{"formula": "Y2MoFe3", "sg": "P6_3/mmc, #194", "case": "double counting: fixed, bands: r2scan, kelvin: 600", "xc": "r2SCAN+DMFT at 600 K with a fixed double counting, paramagnetic", "gap in the paramagnetic DMFT spectral function [eV]": 0.0, "maximum persistent local magnetic moment along one axis in the paramagnetic state (DMFT) [μB]": 0.59, "largest instantaneous local magnetic moment along one axis from DMFT [μB]": 1.89}